1. (0001) surface of β-Si₃N₄ with 6.0 NH₂ nm⁻² and 6.0 NH nm⁻², etch step (*N)2Si(OH)2 + H2O(g) → (*N)Si(OH)3 + *NH (H2O breaking the Si-N back bond; once the site has reacted with 1 H2O; the site also has a dative bond to *NH2), 1.50 nm² cell: HSE06-D3(BJ)//r2SCAN+rVV10 (remark: r2SCAN+rVV10 missed its lab check on barriers; a higher saddle may lie on the way; a lower path may exist; other bonds change too) energy barrier for the back reaction 1.91 eV
2. V_O near the a-Al₂O₃/a-InGaZn₄O₇ interface, 6.7 Å into the amorphous InGaZn4O7 from interface 2, total charge 0, reaction: the O vacancy + H2 → 2 H on its cations: r2SCAN+rVV10 (remark: one path at one site in one model; the products have a lower arrangement; not checked against measurements) barrier height for the reverse reaction 0.86 eV, ΔE_rxn -0.10 eV
3. trivalent silicon defect (neighbors: 2 Ge + 1 Si) near the interface of Si-lattice-matched strained Si₀.₇₅Ge₀.₂₅(001) with a HfO₂-on-SiO₂ dielectric, 0.6 Å into the Si0.75Ge0.25 from interface 4, the lower (001) face of Si0.75Ge0.25 against SiO2, total charge 0, reaction: Si-H → bare Si + H on a nearby anion: RPBE (remark: one path at one site in one model; the products have a lower arrangement; the same calculation in HSE06 missed its lab check) barrier height for the reverse reaction 0.37 eV, ΔE_rxn 1.71 eV
4. Si dangling bond back-bonded to three N atoms near the interface of Si₃N₄ on the polar faces of Al₀.₂₅Ga₀.₇₅N, 5.1 Å into the amorphous Si3N4 from interface 2, the N face, (000-1), of Al0.25Ga0.75N against Si3N4, total charge +1, reaction: Si-H + H on an anion → bare Si + H2: HSE06 (remark: one path at one site in one model; the H2 is bound to the site; not checked against measurements) barrier height for the reverse reaction 0.58 eV
5. Ge(100)-(2×1) saturated with coadsorbed OH and H (one of each per dimer, OH in a same-side arrangement along the row), etch step (*Ge)2(*GeH)Ge(OH) + HCl(g) → (*Ge)2(*GeH)GeCl + H2O(g) (HCl replacing OH), at the Ge that starts bonded to O at 1.80, Ge at 2.44, Ge at 2.45 and Ge at 2.52 Å, whose 1.80 Å bond breaks, 1.28 nm² cell: HSE06-D3(BJ)//r2SCAN+rVV10 (remark: r2SCAN+rVV10 missed its lab check on barriers; a higher saddle may lie on the way; the saddle covers only a later part of the step; the saddle covers only part of the step) activation energy of the reverse reaction starting from the adsorbed products 0.69 eV
6. clean (110) surface of InP, reaction CBr4(g) → CBr3* + Br* (dissociative adsorption; CBr3 goes to the P atom and Br to the In atom) at two top atoms that surface each other across a trough (bare In and bare P), 1.47 nm² cell: RPBE//r2SCAN+rVV10 (remark: r2SCAN+rVV10 missed its lab check on barriers; its electronic state is in doubt; other bonds change too) activation energy for the back reaction 1.54 eV
7. an O vacancy near the interface of SiO2 on Si0.75Ge0.25(001) strained to Si, 0.9 Å into the Si0.75Ge0.25 from interface 1, total charge 0, reaction: Si-Si + H2 → Si-H + H-Si: RPBE (remark: one path at one site in one model; not checked against measurements) barrier height for the reverse reaction 1.76 eV
8. O vacancy near the interface of monoclinic HfO₂ with its (001) face on amorphous SiO₂, 5.9 Å into the monoclinic HfO2 from interface 1, total charge +2, reaction: H in the O vacancy + H on a nearby anion → the vacancy + H2: HISS (remark: one path at one site in one model; not checked against measurements) barrier height for the reverse reaction 0.13 eV
9. Si dangling bond with two N and one O back bonds near the Si(001)/Si₄O₅N₂ interface, 4.1 Å into the amorphous Si4O5N2 from interface 1, total charge 0, reaction: Si• + NH3 → Si-NH2 + H: RPBE (remark: one path at one site in one model; the bonds that change differ from those named; not checked against measurements) barrier height for the reverse reaction 0.06 eV
10. Ti(0001) with 5.1 Cl per nm² on its terrace, etch step *TiCl2 + *Cl → TiCl3(g) (the Ti is an adatom, and takes Cl from the terrace), 1.19 nm² cell: rev-vdW-DF2//r2SCAN+rVV10 (remark: not checked against measurements; a higher saddle may lie on the way; its electronic state is in doubt; r2SCAN+rVV10's magnetism here may be an artefact; the product is barely a minimum) activation energy of the reverse reaction, measured from the adsorbed products 0.01 eV
11. Si dangling bond with two N and one O back bonds near the Si(001)/Si₂N₂O interface, 3.5 Å into the amorphous Si2N2O from interface 1, total charge +1, reaction: among the atoms of Si-H + H on an anion, a step that breaks O-H and forms H-H: HISS (remark: one path at one site in one model; a more direct path may be much lower; the H2 is bound to the site; the end is hardly a minimum; not checked against measurements) barrier height for the reverse reaction 0.01 eV
12. V_O near the a-Al₂O₃/a-In₃GaZn₂O₈ interface, 0.6 Å into the amorphous In3GaZn2O8 from interface 2, total charge +2, reaction: H in the O vacancy + H on a nearby anion → the vacancy + H2: r2SCAN (remark: one path at one site in one model; the end was held apart, and is no minimum; a doubtful saddle; no saddle lies above both ends; not checked against measurements) barrier height for the reverse reaction 0.00 eV
13. α-cristobalite SiO2(101) with 4.9 single silanols per nm², reaction O-Mg(C5H5)* + NH3 → O-Mg(NH2)* + CpH (co-reactant's ligand exchange; following O-H* + MgCp2 → O-Mg(C5H5)* + CpH; the grafted Mg is bonded to one O and one OH of the surface), 1.63 nm² cell: RPBE//r2SCAN+rVV10 (remark: r2SCAN+rVV10 missed its lab check on barriers; other bonds change too) reverse reaction barrier relative to the adsorbed product state 1.33 eV
14. otherwise H-passivated 4H-SiC(0001̄) surface with bilayer-high steps, reaction Br* + H* → HBr(g) (recombinative desorption) at an atom of a step's edge and the lower terrace's nearest (Si-Br and C-H), 2.62 nm² cell: HSE06-D3(BJ)//r2SCAN+rVV10 (remark: r2SCAN+rVV10 missed its lab check on barriers; a spin crossing wasn't calculated; other bonds change too) reverse reaction barrier relative to the adsorbed product state 0.33 eV, overall reaction barrier, maximum energy rise from any state to a subsequent state, including product desorption 4.85 eV
15. defect-free O site near the all-amorphous interface of HfO₂ on InGaZnO₄, 3.3 Å into the amorphous HfO2 from interface 2, total charge +1, reaction: O-H → H on another O, sought towards the channel's middle: r2SCAN (remark: one path at one site in one model; the products have a lower arrangement; not checked against measurements) barrier height for the reverse reaction 0.18 eV
16. vacant O site near the interface of the HfO₂/SiO₂ stack on the (001) face of Si, 0.3 Å into the Si from interface 1, the upper (001) face of Si against SiO2, total charge 0, reaction: among the atoms of Si-Si + HCl, a step that breaks Si-Si, Hf-Cl and O-H and forms Si-H, Si-Cl and Si-H: RPBE (remark: one path at one site in one model; a more direct path may be much lower; an end point may not be fully relaxed; more than one step, with one saddle converged; the path dips below its end; not checked against measurements) barrier height for the reverse reaction 0.68 eV
17. bare GaN(10-10), etch step PF3(g) → F (on 1 Ga) + PF2 (on 1 Ga and 1 N) (PF3 breaking its P-F bond), 0.99 nm² cell: HSE06-D3(BJ)//r2SCAN+rVV10 (remark: not checked against measurements; the path starts from an adduct; the saddle covers only a later part of the step; the saddle covers only part of the step) energy barrier for the reverse reaction 1.52 eV
18. otherwise H-passivated Si(001)-2×1 surface with rebonded SB steps, reaction PH2* + H* → PH* + H2(g) (elimination from an adsorbed fragment; the group's H leaves with the other site's H) at two neighbouring rebonded atoms at a step's foot (Si-PH2 and Si-H), 4.73 nm² cell: rev-vdW-DF2//r2SCAN+rVV10 (remark: not checked against measurements; its electronic state is in doubt; the path's product lies well above the lowest; the saddle may be that of another motion) reverse reaction barrier relative to the adsorbed product state 0.03 eV
19. Cu(111) with a terrace H density of 1.1 per nm², etch step *Cu + *H → CuH(g) (the Cu is an adatom, and takes H from the terrace), 0.88 nm² cell: RPBE//r2SCAN+rVV10 (remark: not checked against measurements; a higher saddle may lie on the way; the product is barely a minimum) activation energy of the reverse reaction, measured from the adsorbed products 0.00 eV
20. bare alpha-Al₂O₃(0001), etch step (*F)2(*O)3AlF → the surface without it + AlF3(g) (AlF3 leaving; once the site has reacted with 3 HF), 1.37 nm² cell: r2SCAN+rVV10 (remark: not checked against measurements; it's only for a move to another site; other bonds change too; the saddle may be that of another motion) activation energy of the reverse reaction, measured from the adsorbed products 2.55 eV, overall activation energy with desorption included, taken as the largest climb from any state to a later one 6.06 eV
21. (0001)-oriented LaF₃ surface, ligand transfer F* + Si(CH3)4 → CH3* + SiF(CH3)3, which hands CH3 to a top La atom (originally bonded to 9 F), 1.33 nm² cell: r2SCAN+rVV10 (remark: this method missed its lab check on barriers; other bonds change too) activation energy of the reverse reaction, measured from the adsorbed products 0.27 eV
22. nitrogen vacancy near the SiO₂/GaN(11̄00) interface, 0.5 Å into the GaN from interface 1, total charge +1, reaction: the N vacancy + H2 → 2 H on its cations: HISS (remark: one path at one site in one model; may include a change elsewhere in the stack; not checked against measurements) barrier height for the reverse reaction 1.73 eV
23. clean TiO₂(110) (rutile), etch step *TiBr + HBr(g) → *TiBr-Br + H (on 1 O) (HBr splitting its H-Br bond; once the site has reacted with 1 HBr), 1.15 nm² cell: HSE06-D3(BJ)//r2SCAN+rVV10 (remark: not checked against measurements; a barrierless path may exist; a higher saddle may lie on the way; a lower path may exist; other bonds change too; sensitive to the slab's thickness; the product isn't quite the equation's; the saddle covers only a later part of the step; the saddle covers only part of the step) energy barrier for the back reaction 0.45 eV
24. Ru(0001) with a terrace O density of 1.0 per nm², etch step *RuO3 + *O → RuO4(g) (the Ru is an adatom, and takes O from the terrace), 1.01 nm² cell: rev-vdW-DF2//r2SCAN+rVV10 (remark: not checked against measurements; a higher saddle may lie on the way; a structure isn't fully relaxed; its electronic state is in doubt; the saddle may be that of another motion) Ea,rev (from an intermediate) 0.09 eV
25. near-interfacial As DB backed by one Al and two Ga in the Al₂O₃/GaAs(001) heterostructure (As-terminated substrate), 1.0 Å into the GaAs from interface 2, the lower As-terminated (001) face of GaAs against Al2O3, total charge 0, reaction: As• + H2O → As-OH + H: HSE06 (remark: one path at one site in one model; the released atom ends up bonded, not free; an end point may not be fully relaxed; the end is hardly a minimum; more than one step, with one saddle converged; the products have a lower arrangement; not checked against measurements) barrier height for the reverse reaction 0.03 eV
26. H-covered GaN(0001), with one In atom in the nearest like top site that isn't bonded to the site, reaction H* + H* → H2(g) (recombinative desorption) at two neighbouring top atoms (Ga-H and Ga-H), H on three top atoms in four, 1.05 nm² cell: RPBE//r2SCAN+rVV10 (remark: r2SCAN+rVV10 missed its lab check on barriers; a state may be no true minimum) reverse reaction barrier relative to the adsorbed product state 0.29 eV
27. amorphous InGaZnO₄ with a surface OH concentration of 6.9 per nm², reaction O-H* + O-Zr(NEtMe)3* → (O)2Zr(NEtMe)2* + HNEtMe (later ligand exchange; following O-H* + Zr(NEtMe)4 → O-Zr(NEtMe)3* + HNEtMe; the grafted Zr is bonded to one O and one OH of the surface), 1.16 nm² cell: rev-vdW-DF2//r2SCAN+rVV10 (remark: r2SCAN+rVV10 missed its lab check on barriers; a higher saddle may lie on the way; may be largely strain; one patch of a glass that a learned potential made; other bonds change too; the saddle covers only a later part of the step; the saddle may be that of another motion) reverse reaction barrier relative to the adsorbed product state 0.78 eV, overall reaction barrier, maximum energy rise from any state to a subsequent state, including product desorption 0.88 eV
28. bare (001) surface of monoclinic HfO₂, etch step NF3(g) → F (on 2 Hf) + NF2 (on 1 Hf) (NF3 breaking its N-F bond), 1.06 nm² cell: rev-vdW-DF2//r2SCAN+rVV10 (remark: not checked against measurements; its electronic state is in doubt; the surface is metastable, as it has a lower form) energy barrier for the back reaction 0.49 eV
29. oxygen atom at a regular site near the amorphous SiO₂/amorphous InGaZnO₄ interface, structural model 2, 0.5 Å into the amorphous InGaZnO4 from interface 1, total charge +1, reaction: O-H → H on another O, sought towards the channel's middle: HISS (remark: one path at one site in one model; an end point may not be fully relaxed; may include a change elsewhere in the stack; not checked against measurements) barrier height for the reverse reaction 0.55 eV
30. fluorinated rutile GeO2(110), with 5.6 terminal F and 5.6 bridging F per nm², etch step *GeF2 + HF(g) → *GeF2-F + H (on 1 O) (HF splitting its H-F bond), at a site with one Ge that starts bonded to O at 1.84, O at 1.84, O at 1.86, O at 1.86, F at 1.92 and F at 1.92 Å, 1.07 nm² cell: rev-vdW-DF2//r2SCAN+rVV10 (remark: not checked against measurements; other bonds change too; sensitive to the slab's thickness; the product isn't quite the equation's) energy barrier for the reverse reaction 0.31 eV
31. germanium dangling bond with two Si back-bonds and one Ge back-bond near the SiO₂/Si₀.₅Ge₀.₅(001) interface, Si₀.₅Ge₀.₅ relaxed, 0.5 Å into the Si0.5Ge0.5 from interface 2, total charge 0, reaction: Ge• + H2 → Ge-H + H: RPBE (remark: one path at one site in one model; the released atom ends up bonded, not free; the same calculation in HSE06 missed its lab check) barrier height for the reverse reaction 0.75 eV
32. H-covered Si0.75Ge0.25(001)-2×1, strained to the lattice of Si (−1.0%), reaction H* + H* → H2(g) (recombinative desorption) at neighbouring atoms of two dimers in one row (Ge-H and Ge-H), 2.36 nm² cell: rev-vdW-DF2//r2SCAN+rVV10 (remark: r2SCAN+rVV10 missed its lab check on barriers; its electronic state is in doubt; one random arrangement of the alloy) reverse reaction barrier relative to the adsorbed product state -0.06 eV